Calculated properties

crystal; method; remark; work of separation [J m⁻²]
Hf (0001) on SnSe2 (0001); r2SCAN+rVV10; this method failed a lab check: work of separation; 3.65